{"compound": "slab model of the antipolar orthorhombic Pbca Hf0.5Zr0.5O2 (011) surface (free-standing, 12 cation layers)", "system": "clean slab, Hf and Zr on alternating planes, indexed to a 10.0 × 5.2 × 5.1 Å bulk cell", "method": "r2SCAN+rVV10", "remark": "not checked against measurements", "average bond distance in metal layer 7 counting from the face with the higher vacuum energy [Å]": 2.142, "average bond distance in metal layer 8 counting from the face with the higher vacuum energy [Å]": 2.142, "average bond distance in metal layer 9 counting from the face with the higher vacuum energy [Å]": 2.143, "average bond distance in metal layer 10 counting from the face with the higher vacuum energy [Å]": 2.145, "average bond distance in metal layer 11 counting from the face with the higher vacuum energy [Å]": 2.137, "average bond distance in metal layer 12 counting from the face with the higher vacuum energy [Å]": 2.041}